Computed values

LDA run on AgAu₂Y₃Cd₃ (P6̄2m) finished: density of states within about 0.4 eV of the Fermi level = 0.674 states/eV per atom
rev-vdW-DF2 run on Al₃ZnSc₃Ge₂ (P31m) finished: density of states within about 0.4 eV of the Fermi level = 0.476 states/eV per atom
PBEsol run on Y3Pd12Ag (P4/mmm) finished: density of states within about 0.4 eV of the Fermi level = 0.711 states/eV per atom
r2SCAN+SOC run on Cu₅AuPt₂ (I4/mmm) finished: density of states within about 0.4 eV of the Fermi level = 0.413 states/eV per atom
MS-B86bl run on Si₅C₂Sn₃ (Cm), neutral Si vacancy (VSi) (next to 3 C), supercell of 30 atoms finished: density of states within about 0.4 eV of the Fermi level = 0.239 states/eV per atom
HSE06 run on B11 TiAu (P4/nmm), Ag substituting for Au, 12.5% Ag finished: density of states within about 0.4 eV of the Fermi level = 0.389 states/eV per atom
r²SCAN run on AlCo₅MoTa (Amm2), neutral Co vacancy (VCo) (site 3 of 3), supercell of 32 atoms finished: density of states within about 0.4 eV of the Fermi level = 0.771 states/eV per atom
LDA run on Ni₅MgP₂ (Immm) finished: density of states within about 0.4 eV of the Fermi level = 0.567 states/eV per atom
HSE03 run on Ti₄MgS₈ (R3̄m) finished: density of states within about 0.4 eV of the Fermi level = 0.367 states/eV per atom
r²SCAN run on HfNb2AlC2 (P63/mmc), neutral Hf vacancy, 48-atom cell finished: density of states within about 0.4 eV of the Fermi level = 0.284 states/eV per atom
r2SCAN+rVV10 run on PbFeSr₂O₆ (P2₁/c), neutral H interstitial (Hᵢ), supercell of 40 atoms (remark: not the ground state) finished: density of states within about 0.4 eV of the Fermi level = 0.103 states/eV per atom, spin polarisation near the Fermi level = 91.08 %, net spin moment of the cell = 17 μB, largest spin moment on one atom = 3.692 μB
HSE06 run on AlFeGe (P4₂/mmc), Ga at the Al position (GaAl), 12.5% Ga substitution finished: density of states within about 0.4 eV of the Fermi level = 0.384 states/eV per atom
r²SCAN run on Mn₂Ge (P6₃/mmc), As at the Ge position (AsGe), 8.33% As substitution finished: density of states within about 0.4 eV of the Fermi level = 0.543 states/eV per atom, spin polarisation near the Fermi level = -19.89 %, net spin moment of the cell = 77.41 μB, largest spin moment on one atom = 3.494 μB
PBEsol run on PtNb₂Ta₃ (Cmmm) finished: density of states within about 0.4 eV of the Fermi level = 0.794 states/eV per atom
rVV10 run on Pt5Se9Te (P1), Nb substituting for Pt (site 5 of 5), 1 in 10 finished: density of states within about 0.4 eV of the Fermi level = 0.340 states/eV per atom
BEEF-vdW run on Ti6Rh7Al16 (Fm-3m), Co substituting for Rh (site 1 of 2), 1 in 7 finished: density of states within about 0.4 eV of the Fermi level = 0.612 states/eV per atom